We ran rev-vdW-DF2//r2SCAN+rVV10 on the reaction Ru(EtCp)2 → C14H17Ru* + H* (by C-H scission, with the H going to the surface's O; Ru(EtCp)2 = bis(ethylcyclopentadienyl)ruthenium) on Ru(0001) surface covered by a quarter monolayer of oxygen on hcp sites in a (2×2) pattern (1.01 nm² cell) (remark: r2SCAN+rVV10 missed its lab check on barriers; a higher saddle may lie on the way; crowded by its periodic images; the saddle covers only part of the step) and found that its activation barrier from the adsorbed state is 0.63 eV.
We ran rev-vdW-DF2//r2SCAN+rVV10 on the reaction Cl* + H* → HCl(g) (recombinative desorption) at the two atoms of one dimer (Si-Cl and Si-H) on hydrogen-covered Si(001)-(2×1) surface, apart from the reaction site, with one germanium atom directly underneath that site (2.36 nm² cell) (remark: r2SCAN+rVV10 missed its lab check on barriers; no saddle was found) and found that its activation energy is 2.80 eV.
When the reaction Hf(OiPr)4 → Hf(OiPr)3* + OiPr* (Hf(OiPr)4 = tetraisopropoxohafnium) on non-crystalline Al2O3 with 7.2 surface OH groups per square nanometer (2.22 nm² cell) is calculated with HSE06-D3(BJ)//r2SCAN+rVV10 (remark: r2SCAN+rVV10 missed its lab check on barriers; a higher saddle may lie on the way; an unconfirmed saddle; includes a surface proton's move; one patch of a glass that a learned potential made; other bonds change too; the saddle may be that of another motion; the slab has a lower form), the activation barrier from the adsorbed state is 0.13 eV.
We ran r2SCAN+rVV10 on the reaction [C5H7O2]* + Ru(EtCp)(dmpd) → dmpd* + [C5H7O2]Ru(EtCp)* (Ru(EtCp)(dmpd) = (2,4-dimethylpentadienyl)(ethylcyclopentadienyl)ruthenium) at a full inhibitor layer of acetylacetone (enol) (bound by Hacac → C5H7O2* + ½ H2; 3.4 per nm²), less one molecule per cell, on bare TiN(100) slab (1.78 nm² cell) (remark: not checked against measurements; a structure isn't fully relaxed; from a constrained structure, not a true saddle; its electronic state is in doubt) and found that its activation barrier from the adsorbed state is 5.37 eV.
When the reaction O-SiMe2(NMe2)* + O3 → O-SiMe2(NMeCH2-OOOH)* (oxidant's insertion; following O-H* + SiMe2(NMe2)2 → O-SiMe2(NMe2)* + HNMe2; the grafted Si is bonded to one O of the surface) on α-cristobalite SiO2(101) surface with a single-silanol density of 4.9 nm⁻² (1.63 nm² cell) is calculated with r2SCAN+rVV10 (remark: not checked against measurements; a lower path may exist; one determinant describes ozone poorly; the surface has already gained unpaired spins), the activation energy from the adsorbed state is 0.13 eV.
When the reaction N-H* + HfCp(OMe)3 → N-Hf(OMe)3* + CpH (HfCp(OMe)3 = (cyclopentadienyl)trimethoxohafnium) on amorphous Si3N4 with 4.3 NH2 and 4.3 NH per nm² (1.16 nm² cell) is calculated with ωB97M-V//r2SCAN+rVV10 (remark: r2SCAN+rVV10 missed its lab check on barriers; its edge-sharing tetrahedra may be unusually reactive; one patch of a glass that a learned potential made; the slab has a lower form), the activation barrier from the adsorbed state is 1.56 eV and the energy of the transition state with respect to the separated reactants is 0.10 eV.
When the reaction C2H5* + H2 → C2H6 + H* at a full inhibitor layer of iodoethane (bound by EtI → C2H5* + I*; 2.7 per nm²) on bare copper(111) (1.48 nm² cell) is calculated with rev-vdW-DF2//r2SCAN+rVV10 (remark: r2SCAN+rVV10 missed its lab check on layers' densities and losses), the activation barrier from the adsorbed state is 0.73 eV, the energy of the transition state with respect to the separated reactants is 0.68 eV, the maximum barrier from a local minimum on the reaction path is 0.65 eV, the energy change of reaction from isolated reactants to adsorbed products is -1.29 eV, the E(separated products) − E(separated reactants) is -0.98 eV and the E_des of the gaseous product is 0.30 eV.
We ran RPBE//r2SCAN+rVV10 on the ligand transfer F* + HI → I* + HF, which hands I to a top Hf atom (originally bonded to 5 F and 3 O) on fluorinated (-111) surface of monoclinic HfO2 with 18.3 F atoms per nm² (1.31 nm² cell) (remark: r2SCAN+rVV10 missed its lab check on barriers; a lower path may exist; the starting site has a lower form; the surface is metastable, as it has a lower form) and found that its activation energy from the adsorbed state is 1.35 eV, its ETS − E_separated reactants is 1.63 eV, its Ea,rev (from the adsorbed products) is 0.24 eV and its highest overall barrier between any state and a later state, with the desorption step counted is 1.63 eV.
When the reaction N-H* + SiH(NMe2)3 → N-SiH(NMe2)2* + HNMe2 (first ligand exchange) on 2×1-reconstructed silicon (100) surface with each dimer capped by one NH2 and one H, every NH2 at the same end along the row (1.18 nm² cell) is calculated with rev-vdW-DF2//r2SCAN+rVV10 (remark: r2SCAN+rVV10 missed its lab check on barriers), the activation energy from the adsorbed state is 1.14 eV, the barrier height measured from the separated reactants is 0.54 eV, the Ea,rev (from adsorbed products) is 1.26 eV and the overall barrier height including desorption, max(Ej − Ei) over all states i and later states j is 1.14 eV.
When the reaction Ru(cymene)(chd) → C16H21Ru* + H* (by C-H scission; Ru(cymene)(chd) = (1,3-cyclohexadiene)(p-cymene)ruthenium) on model native oxide of Cu: Cu2O(100), bridging OH coverage 5.6 per nm² (1.43 nm² cell) is calculated with r2SCAN+rVV10 (remark: this method missed its lab check on barriers; a lower path may exist; crowded by its periodic images), the activation barrier from the adsorbed state is 1.56 eV.
We ran optB88-vdW//r2SCAN+rVV10 on the reaction Mo(C6H6)2 → C12H11Mo* + H* (by C-H scission) at a full inhibitor layer of bis(dimethylamino)dimethylsilane (bound by SiMe2(NMe2)2 → SiC6H17N2* + ½ H2; 2.0 per nm²) on bare Mo(110) (1.54 nm² cell) (remark: not checked against measurements; an unconfirmed saddle; the inhibitors move aside, over an unknown barrier) and found that its activation barrier from the adsorbed state is 2.06 eV.
When the reaction MoO2Cl2 → MoO2Cl* + Cl* (dissociative adsorption) on bare GaN(10-10) (0.99 nm² cell) is calculated with r2SCAN+rVV10 (remark: this method missed its lab check on barriers; a higher saddle may lie on the way; the saddle covers only a later part of the step; the saddle may be that of another motion), the Ea from the start of the path is 0.50 eV, the ETS − E(separated reactants) is -3.10 eV and the activation energy of the reverse reaction is 0.44 eV.
We ran r2SCAN+rVV10 on the reaction RuCpEt(CO)2 → Ru(C5H5)(CO)2* + Et* (RuCpEt(CO)2 = dicarbonyl(cyclopentadienyl)(ethyl)ruthenium) on bare Pt(111) (1.07 nm² cell) (remark: this method missed its lab check on barriers; a lower path may exist; its electronic state is in doubt) and found that its activation barrier from the adsorbed state is 0.90 eV and its energy of the transition state with respect to the separated reactants is -1.79 eV.
When the reaction O-AlMe(OiPr)* + H2O → O-Al(OH)(OiPr)* + CH4 (co-reactant's ligand exchange; following O-H* + AlMe2(OiPr) → O-AlMe(OiPr)* + CH4; the grafted Al is bonded to two O of the surface) on non-crystalline InGaZnO4 with 6.9 surface OH per nm² (1.16 nm² cell) is calculated with r2SCAN+rVV10 (remark: this method missed its lab check on barriers; one patch of a glass that a learned potential made), the activation energy from the adsorbed state is 1.29 eV, the ETS − E(separated reactants) is 0.37 eV and the activation energy of the reverse reaction starting from the adsorbed products is 1.99 eV.
We ran ωB97M-V//r2SCAN+rVV10 on the reaction MoO2Cl2 → MoO2Cl* + Cl* on hydroxylated monoclinic ZrO2(-111) with 4.5 bridging OH nm⁻² (1.33 nm² cell) (remark: r2SCAN+rVV10 missed its lab check on barriers; includes a rearrangement of the surface; other bonds change too) and found that its activation barrier from the adsorbed state is 0.59 eV.
We ran ωB97M-V//r2SCAN+rVV10 on the reaction O-H* + MoO2Cl2 → O-MoO2Cl* + HCl on non-crystalline TiO2 with 4.1 surface OH groups per square nanometer (1.46 nm² cell) (remark: r2SCAN+rVV10 missed its lab check on barriers; a higher saddle may lie on the way; one patch of a glass that a learned potential made) and found that its activation barrier from the adsorbed state is 0.54 eV and its energy of the transition state with respect to the separated reactants is -0.78 eV.